DFT results

At the DFT-HSE06 level, Ag at the Hf position in monoclinic HfO2 [#14] (charge -2, spin 1/2, about C1 symmetry, nucleus: Hf with 7 O at 1.99 to 2.27 Å, 3.7 Å from the atom with the most spin) (remark: hardly checked against measurements for such a metal; the isotropic part lacks core polarization) shows an isotropic ¹⁷⁷Hf hyperfine coupling a of 12.4 MHz and an axial ¹⁷⁷Hf hyperfine coupling b (A∥ = a + 2b) of 1.18 MHz. According to DFT-HSE06, the oxygen-vacancy–fluorine complex near the interface of SiO2-capped GaN(1-100) (0.7 Å into the amorphous SiO2 from interface 1) (remark: one site in one model; not checked against measurements) has a passivation reaction energy (negative if exothermic) exchanging atoms with F2 molecules (Fermi level at mid-gap of GaN) of -4.90 eV and a passivation reaction energy (negative if exothermic) from HF, releasing 1/2 H2 (Fermi level at mid-gap of GaN) of -2.00 eV. At the r2SCAN-D4//ωB97X-D3(BJ) level, the gas-phase protolysis MoHCp2I + HI → MoCp2I2 + H2 (remark: the same calculation in ωB97M-V missed its lab check on transition metals' reaction enthalpies) shows a reaction enthalpy at 298 K of -49.3 kJ/mol. According to DFT (LDA), an α-In2Se3-type monolayer of Al2S2Se (S-Al-S-Al-Se from the bottom) (the polar form is the one with its fourfold metal below, in a form that is polar, but stacked as AbBaC, on its own relaxed lattice) (remark: not checked against measurements) has an energy relative to the polar form of 5.65 meV per 5-atom cell. At the LAK on r2SCAN geometries level, an In atom (bonded to 5 O; 3.19 Å from the defect) at an O vacancy holding one H (charge +1; as H on metal; the missing O was bonded to 1 In and 2 Ga; nearest metals Ga at 1.7 Å, In at 2.2 Å, Ga at 2.4 Å, In at 3.2 Å and Ga at 3.6 Å) in amorphous In-Ga-O with In:Ga = 1:2 (remark: such values missed their lab check, which had only other elements; a learned potential made the glass) shows a quadrupole coupling C_Q of ¹¹⁵In of -298 MHz. At the r2SCAN-D4/SMD//B3LYP-D4 level, the B-O bond-breaking step in the acid hydrolysis of borosilicate glass by aqueous H3O⁺ (cluster model B(OH)2-OSi(OH)3) (6 further explicit waters, etchant at 1 mol/L, associative path) (remark: this method missed its lab check; in ωB97M-V/SMD it lies below a neighboring minimum, so is no barrier from that side; probably too high, as the hydronium must stay beside the bond) shows a Gibbs energy of the second transition state relative to the separated reactants (2 H transfers, 25 °C) of 38.5 kJ/mol and a Gibbs energy of the third transition state relative to the separated reactants (B-O breaks and H transfer, 25 °C) of 41.5 kJ/mol. At the transition-state theory on rev-vdW-DF2//r2SCAN+rVV10 level, the etch step (*Ge)2(*GeH)GeBr + HF(g) → (*Ge)2GeBrF + *GeH2 (HF breaking the Ge-Ge dimer bond) on dimerized Ge(100)-(2×1) with one terminal Ge-H bond per dimer atom (1.28 nm² cell) (remark: r2SCAN+rVV10 missed its lab check on barriers) shows a log10 of the rate of crossing the barrier in s⁻¹ (from the gas at 1 Torr, per free site, 25 °C) of -14.3, a log10 of the rate of crossing the barrier in s⁻¹ (from the gas at 1 Torr, per free site, 250 °C) of -6.8, a log10 of the rate of crossing the barrier in s⁻¹ (from the gas at 1 Torr, per free site, 600 °C) of -2.7, a log10 of the rate constant of crossing the barrier in s⁻¹ (from the adsorbed state, 25 °C) of -10.0, a log10 of the rate constant of crossing the barrier in s⁻¹ (from the adsorbed state, 250 °C) of -0.3 and a log10 of the rate constant of crossing the barrier in s⁻¹ (from the adsorbed state, 600 °C) of 4.8. At the HISS level, B on Ge's site next to a vacancy of Ge in zinc-blende SiGe [F-43m] (an ordered alloy, net spin 1 μB at charge 0 and 0 μB at charge -1) (remark: the same atoms are lower as another defect; the spin is unsure; a lower electronic state was found; such barriers missed their lab check, and real ones can be far lower) shows a Marcus capture barrier (hole capture at charge -1) of 0.15 eV. According to HSE06 ΔSCF on r2SCAN+rVV10 geometries, a surface Ga atom (bonded to 4 O, and to N of the adsorbate; 1.0 Å below the adsorbate-free surface's top heavy atom) beside the adsorbed product of the step O-Zr(NMe2)3* + H2O → O-Zr(NMe2)2(OH)* + HNMe2 (earlier: Zr(NMe2)4 binds at O-H and loses NMe2 as HNMe2) on amorphous InGaZnO4 with 6.9 OH per nm² (coverage 0.86 per nm²) (remark: its lab check passed, but had no case like this; one small patch, and a learned potential made the glass; the surface is metastable, as it has a lower form; the product may have lower forms) has a core-level Ga 2p3/2 binding-energy shift (relative to the substrate's own line) of 0.09 eV. At the B2GP-PLYP-D3(BJ)//ωB97X-D3(BJ) level, the gas-phase dissociative electron attachment e⁻ + Sc(OH)(OiPr)2 → Sc(OH)(OiPr)⁻ + OiPr (remark: not checked against measurements) shows a thermochemical threshold energy at 0 K of 4.42 eV. At the DFT-HSE06 level, N at the O position paired with Ca at the La position in rhombohedral LaAlO3 (in its lowest form at each charge) (remark: rough, as the host's stress is far from linear; the supercell may bias an open shell's anisotropy; depends on the cell's size; its two charges lie on unlike sites or axes; it may have changed its form; not checked against measurements) shows a transition level above the valence band top at +1% strain under uniaxial stress along [100] in the most favourable orientation (+4/+3) of 0.682 eV. According to transition-state theory on r2SCAN+rVV10, a single Zn adatom at a B step (with a triangular microfacet) of Cu(111) (remark: this method missed its lab check on barriers) has a rate per path of descending the step by a hop (25 °C) of 3.8e+07 s⁻¹, a rate per path of descending the step by a hop (100 °C) of 3.4e+08 s⁻¹, a rate per path of descending the step by a hop (250 °C) of 4.2e+09 s⁻¹ and a rate per path of descending the step by a hop (400 °C) of 1.7e+10 s⁻¹. According to HSE06 on r2SCAN geometries, an O atom (bonded to 1 In, 1 Ga and 1 Zn; 2.67 Å from the defect) at an O vacancy (charge 0; the missing O was bonded to 1 In and 2 Ga; nearest metals Ga at 1.6 Å, In at 1.9 Å, Ga at 2.4 Å, Zn at 2.8 Å and In at 3.6 Å) in amorphous indium gallium zinc oxide with an atomic ratio of In:Ga:Zn = 1:2:1 (remark: such values missed their lab check; a learned potential made the glass) has a quadrupole coupling C_Q of ¹⁷O of 2.96 MHz. At the r2SCAN+rVV10//rev-vdW-DF2 level, the reaction Ru(CH2CHCHCH2)(PhEt)* + O* → Ru(CH2CHCHCH2)* + cyclo[C(CH2CH3)(O)CHCHCHCHCH]* on Ru(0001) (PhEt: ethylbenzene) (remark: the same calculation in rev-vdW-DF2 missed its lab check; a bond is so stretched that an adsorbate may be little more than its pieces; the saddle is only one stage's, and another may be higher; a lower path, on which other bonds change too, may exist; the barrier may be far too high, as the path may not begin at the reactant's lowest pose; the path may not begin at the reactant's pose; DFT didn't follow the whole path) shows an activation barrier from the separately adsorbed reactants of 2.18 eV. At the DFT (LDA) level, a 3-layer stack of α-In2Se3-type Ga2Se3 (fourfold side down) in AbBcA BaAcB AbBcA stacking (sites lettered from the bottom, anions in capitals) (remark: not checked against measurements) shows a lattice constant (fixed at the lone layer's) of 3.736 Å. According to DD-r2SCAN + one-dimensional multiphonon theory with HSE06 coupling, an interstitial F atom paired with P at the N position in wurtzite GaN [#186] (net spin 0 μB at charge +3 and 1 μB at charge +2, in a metastable form at charge +3) (remark: it has rearranged away from the named sites; one charge is never the lowest (negative U); the repulsion is overstated; such values missed their lab check badly, and real capture can be far faster) has a direct multiphonon capture cross-section at 300 K (hole capture at charge +2) of 1.1e-19 cm².